We ran r2SCAN on an isolated Cu solute atom in Hf5C4N [No. 71] (remark: it replaces C) and found that its dissolution enthalpy under solute-saturated conditions is 2.20 eV and its volume change ΔV is 8.5 Å³ per solute atom.

We ran r2SCAN on an isolated Si solute atom in La5Ru3Al2 [No. 199] (remark: it replaces Al) and found that its dissolution enthalpy under solute-saturated conditions is 0.17 eV and its volume change ΔV is -4.2 Å³ per solute atom.

When an isolated Si solute atom in YNi4As2 [No. 136] is calculated with r2SCAN (remark: it replaces As), the dissolution enthalpy under solute-saturated conditions is 0.71 eV and the volume change ΔV is -2.2 Å³ per solute atom.

When dilute oxygen incorporated on the boron sublattice in hexagonal tantalum diboride is calculated with r2SCAN, the dissolution enthalpy under solute-saturated conditions is 5.88 eV, the volume change ΔV is 4.2 Å³ per solute atom and the strongest solute–vacancy binding energy among neighboring sites is 2.03 eV.

We ran r2SCAN on a dilute Co solute in η-Mn3N2 [I4/mmm] (remark: it replaces Mn) and found that its dissolution enthalpy under solute-saturated conditions is 0.66 eV, its volume change ΔV is -3.0 Å³ per solute atom and its magnetic moment m of the solute is 1.5 μ_B.

We ran r2SCAN on an isolated Al solute atom in manganese tetraboride [No. 58] (remark: it replaces Mn) and found that its dissolution enthalpy under solute-saturated conditions is 2.19 eV and its volume change ΔV is 3.1 Å³ per solute atom.

When an isolated Ru solute atom in Cu2HgSnTe4 [No. 121] is calculated with r2SCAN+rVV10 (remark: it replaces Sn), the dissolution enthalpy under solute-saturated conditions is 1.87 eV and the volume change ΔV is -23.7 Å³ per solute atom.

When a dilute Ba solute on Ta's site in δ-TaN [Fm-3m] is calculated with r2SCAN, the dissolution enthalpy under solute-saturated conditions is 1.64 eV and the volume change ΔV is 21.3 Å³ per solute atom.